HISS predicts that KYSSe [R3m] has a calculated bandgap of 3.4 eV. DFT-PBEsol predicts that ZnNb [P2_1/m] has a calculated bandgap of 0.0 eV.